First-principles data

crystal & symmetry & method & net magnetic moment μ [μB/atom] \\
\hline
intermetallic CoAgCu4 & Cm, #8 & PBE & 0.25 \\
LiCrW2O8 (lithium chromium tungsten oxide) & C2/c, #15 & PBE+U & 0.25 \\